According to r2SCAN+rVV10, an individual Cr atom on the (110) surface of Cu has a minimum adatom–Cu distance at the TS of the lowest-barrier hop of 2.43 angstrom, a height above the topmost atom of the clean surface at the saddle point of the lowest-barrier hop of 1.34 angstrom, a Bader charge at the saddle point for the most favorable hop of 0.56 e and an unsigned Hirshfeld spin moment of the adatom in the transition state for the easiest hop of 4.40 μ_B.